Computed values

Compound & Symmetry & Case & Functional & Remark & Result \\
\hline
clean TiN(100) & - & surface Ti atom (bonded to 5 N, and to Ga of the adsorbate; level with the adsorbate-free surface's top heavy atom) beside the adsorbed product of the step GaMe3 → GaMe2* + Me*, coverage 0.86 per nm² & RPBE ΔSCF on r2SCAN+rVV10 geometries & its lab check passed, but had no case like this; the program warned about the relaxation's electronic state; the product may have lower forms & XPS chemical shift of Ti 2p3/2 from the substrate component -0.04 eV \\
oxygen adatom on Si-terminated NbSi$_2$(10$\bar{1}$2) bearing 13.7 preadsorbed Si atoms per square nanometre & - & 1.53 nm² cell & rev-vdW-DF2 & the layer has a lower arrangement that the search missed & q$_{Bader}$(ads) -1.61 e; adsorbate-induced work function change 0.04 eV; highest-frequency harmonic mode of the adsorbate 567 cm^-1 \\
ZnInGaO4 & R3m & Ge on Zn's site, ordered model, charge +2 & r2SCAN + T-matrix & not checked against measurements; the defect's scattering is probably a little low; a charged defect's resonance can depend on the cell's size; the real, disordered material conducts heat much less well & ν$_{res}$, lowest resonant scattering frequency of phonons, sharp or broad, from phase shifts 4.1 THz \\
monoclinic ZrO2 & P21/c & Cl on O's site next to Ga on Zr's site, charge +1, spin 1/2, on the O site with 3 Zr at a mean 2.09 Å, about C1 symmetry, nucleus: Ga with 4 O at 1.89 to 2.07 Å and 1 Cl at 2.34 Å, part of the defect, 2.57 Å from the atom with the most spin & DD-PBE0 on HSE06 geometries & this charge is never the stable one & e²qQ/h for ⁶⁹Ga -15.5 MHz; N↑ − N↓ in the atom's Voronoi cell 0.000 electrons \\
2H-AlN & - & (Sc$_\text{Al}$–Si$_\text{Al}$) defect complex, charge 0, spin 1/2, about C1 symmetry, nucleus: Si with 4 N at 1.71 to 1.79 Å, part of the defect, 3.18 Å from the atom with the most spin & hybrid DFT (HSE06) & the isotropic part lacks core polarization & ²⁹Si HFC A$_{xx}$ (principal value of smallest magnitude) -33.7 MHz; intermediate-magnitude principal value of the ²⁹Si hyperfine tensor -34.2 MHz; largest-magnitude principal component of A(²⁹Si) -39.3 MHz \\
the aqueous cleavage of the Si-N bond of Si(NH2)3-NH2 (a cluster model of silicon nitride) by water (helped by H3PO4) & - & 3 further explicit waters, etchant at 1 mol/L, associative path & PBE0-D3(BJ)/SMD//B3LYP-D4 & this method missed its lab check & ΔG(INT4) vs. separated reactants (adduct, 25 °C) -81.0 kJ mol⁻¹ \\
MgZn$_3$Se$_4$ & P$\bar{4}$3m, no. 215 & Pt$_\text{Zn}$, an ordered alloy, in the growth that favours it most, with chemical potentials relative to the elements of -0.21 eV for Pt and -1.12 eV for Zn & r2SCAN with HSE06 band edges & not checked against measurements & E$_f$(q = +2, E$_F$ = E$_{VBM}$) 1.28 eV; E$_f$(q = +1, E$_F$ = E$_{VBM}$) 1.27 eV; E$_f$(q = 0, E$_F$ = E$_{VBM}$) 2.09 eV; E$_f$(q = -1, E$_F$ = E$_{VBM}$) 3.75 eV; E$_f$(q = -2, E$_F$ = E$_{VBM}$) 6.10 eV; defect formation energy with E$_F$ halfway between the VBM and CBM 2.09 eV \\
bilayer of α-In2Se3-type Al2Te3 (fourfold side down) sliding from AbBcA BcCaB to AbBcA CaAbC stacking & - & sites lettered from the bottom, anions in capitals & DFT (LDA) & not checked against measurements & fixed lattice constant (a = a$_{monolayer}$) 4.035 Å \\
GaSb-I & - & (Si$_\text{Sb}$–V$_\text{Sb}$) defect complex, charge +2, Cs symmetry, local vibrational mode: the highest of 3, mainly a stretch of Ga-Si & DFT (r2SCAN) & - & change in harmonic wavenumber when the defect's silicon-28 atom is replaced by silicon-30 -10.2 cm^-1 \\
rutile SnO$_2$ & - & Ir$_\text{Sn}$, charge +2, spin 1/2, about D2h symmetry, nucleus: O with 1 Ir at 1.95 Å and 2 Sn at 2.11 to 2.16 Å, 1.95 Å from the atom with the most spin, mean of 4 alike & r2SCAN on HSE06 geometries & in a test radical the isotropic part was over 25% off the all-electron value & ¹⁷O isotropic hyperfine coupling constant -12.4 MHz; uniaxial hyperfine constant b of the oxygen-17 nucleus (A∥ = a + 2b) -15.5 MHz \\
Au adatom on bare InP(110) & - & - & transition-state theory on rev-vdW-DF2 with r2SCAN+rVV10's prefactor & the same calculation in r2SCAN+rVV10 missed its lab check on barriers & per-path rate constant for hopping in the direction with the second-lowest barrier at 25 °C 0.0037 s⁻¹; per-path rate constant for hopping in the direction with the second-lowest barrier at 100 °C 3.4 s⁻¹; per-path rate constant for hopping in the direction with the second-lowest barrier at 250 °C 7900 s⁻¹; per-path rate constant for hopping in the direction with the second-lowest barrier at 400 °C 580000 s⁻¹ \\
Si$_3$H$_8$* → SiH$_3$SiHSiH$_3$* + H* step on Co/Si-terminated CoSi(100) carrying 2.6 preadsorbed acetylacetonate (acac) ligands per nm² & - & 1.56 nm² cell, acac: acetylacetonate & rev-vdW-DF2 & this method missed its lab check on clean surfaces' barriers; an adsorbate has partly split; it may split as it lands & intrinsic activation energy of the surface step, from the adsorbed reactant 0.24 eV \\
amorphous Ga-Zn oxide (Ga:Zn = 5:1) & - & O vacancy holding one H (charge 0; as H on metal; the missing O was bonded to 3 Ga; nearest metals Ga at 1.8 Å, Ga at 1.9 Å, Ga at 2.5 Å, Ga at 3.0 Å and Zn at 3.0 Å) & HSE06 on r2SCAN geometries & not checked against measurements; a learned potential made the glass; this form is never the stable one in HSE06 & standard deviation σ of the entire In, Ga and H hyperfine pattern in ESR 67.0 mT; rms EPR linewidth ΔB$_{rms}$ (whole pattern, In, Ga and H hyperfine structure, top-contributing nucleus left out) 23.5 mT; participation ratio (PR) of the spin density as a fraction of a roughly 170-atom cell 0.039 \\
the aqueous cleavage of the Si-H bond of Si(SiH3)3-H (a cluster model of silicon) by F⁻ & - & no further explicit waters, etchant at 1 mol/L, associative path & r2SCAN-D4/SMD//B3LYP-D4 & this method missed its lab check; rough, as its top isn't a saddle; with so few waters the barrier may be far off & free energy of activation ΔG$_{act}$ (25 °C, max. rise from reactants or any prior minimum) 99.0 kJ mol⁻¹; per-bond log10 TST rate (rate in s⁻¹) for 1 M etchant at T = 25 °C -4.5 \\
V & Im$\bar{3}$m, no. 229 & cleavage along the (110) plane, cut between atomic planes 2.11 Å apart & r2SCAN+rVV10 on r2SCAN geometries & not checked against measurements; r2SCAN probably overstates the clean faces' magnetism & ideal work of separation to form two surfaces relaxed with (1×1) periodicity 5.80 J m-2; unrelaxed work of separation (both surfaces combined) 5.92 J m-2; rigid-block cohesive strength estimated at the separation of maximum traction in r2SCAN 32.3 GPa \\
amorphous gallium zinc oxide with an atomic Ga:Zn ratio of 1:1 & - & H atom (neighbours Zn at 1.57 Å (which has 3 O), Ga at 1.84 Å (4 O); nearest O at 2.32 and 2.50 Å) at an O vacancy holding one H (charge -1; as H on metal; the missing O was bonded to 1 Ga and 3 Zn; nearest metals Zn at 1.7 Å, Ga at 1.7 Å, Zn at 1.8 Å, Zn at 2.1 Å and Zn at 3.7 Å) & HSE06 on r2SCAN geometries & such values missed their lab check, which had only other elements; a learned potential made the glass; it may ionize in a larger cell; metals trap two of the electrons & ²H quadrupolar coupling constant (C_Q) 0.068 MHz; quadrupolar asymmetry parameter η$_Q$ 0.33 \\